Computed values

[r2SCAN+rVV10 with HSE06 band edges] ScB2(0001) deposited on LaCrO3(110) (remark: this method failed a lab check: a barrier's change between two metals on one substrate): n-type barrier height = 1.86 eV, p-type barrier height = 2.54 eV
[r2SCAN+rVV10 with HSE06 band edges] Yb3Si5(10-10) deposited on Rb2PtCl6(111) (remark: this method failed a lab check: a barrier's change between two metals on one substrate): n-type barrier height = 1.09 eV, p-type barrier height = 1.92 eV
[r2SCAN+rVV10 with HSE06 band edges] P63/mmc Nb4AlC3(0001) on Fm-3m GeTe(111) (remark: this method failed a lab check: a barrier's change between two metals on one substrate): n-type barrier height = 0.0727 eV, p-type barrier height = 0.209 eV
[r2SCAN+rVV10 with HSE06 band edges] NbC(100)/monolayer GaTe contact (remark: this method failed a lab check: a barrier's change between two contacts, against spectra): n-type barrier height = 0.319 eV, p-type barrier height = 1.80 eV
[r2SCAN+rVV10 with HSE06 band edges] Ni(100) deposited on Sr3SiO5(100) (remark: this method failed a lab check: a barrier's change between two metals on one substrate): n-type barrier height = 3.28 eV, p-type barrier height = 2.33 eV
[r2SCAN+rVV10 with HSE06 band edges] Ti6O(0001) deposited on BaAl2O4(0001) (remark: this method failed a lab check: a barrier's change between two metals on one substrate): n-type barrier height = 1.12 eV, p-type barrier height = 4.51 eV
[r2SCAN+rVV10 with HSE06 band edges] Pt(110) deposited on LuTaO4(010) (remark: this method failed a lab check: a barrier's change between two metals on one substrate): n-type barrier height = 1.81 eV, p-type barrier height = 3.90 eV
[r2SCAN+rVV10 with HSE06 band edges] TaB2(10-11) deposited on YF3(010) (remark: this method failed a lab check: a barrier's change between two metals on one substrate): n-type barrier height = 2.87 eV, p-type barrier height = 7.44 eV